{"formula": "Sn2NBr", "case": "sheet, +1.6% uniaxial strain in its plane, at right angles to a shortest lattice vector, other dimensions held", "xc": "WC", "electron affinity χ [eV]": 4.9}
{"formula": "WTe₂", "case": "isolated sheet, +1.6% uniaxial strain in its plane, at right angles to a shortest lattice vector", "xc": "HSE06@PBE", "electron affinity χ [eV]": 3.2}
{"formula": "Mo₂SeTe₃", "case": "isolated sheet, -0.5% uniaxial strain along a shortest lattice vector", "xc": "HSE06", "remark": "doubtful", "electron affinity χ [eV]": 3.8}
{"formula": "WMoSe₄", "case": "isolated sheet, +0.75% uniaxial strain along a shortest lattice vector", "xc": "PBEsol", "remark": "doubtful: the k-points may have missed a band edge, or a crossing of bands", "electron affinity χ [eV]": 3.7}
{"formula": "Hf₂ZrS₆", "case": "isolated sheet", "xc": "PBEsol", "electron affinity χ [eV]": 5.3}
{"formula": "GeS", "case": "sheet", "xc": "PBE", "electron affinity χ [eV]": 3.3}
{"formula": "GaTe", "case": "sheet, +3% biaxial strain in its plane", "xc": "LDA", "electron affinity χ [eV]": 4.2}
{"formula": "SnSe", "case": "sheet", "xc": "PBEsol", "electron affinity χ [eV]": 3.5}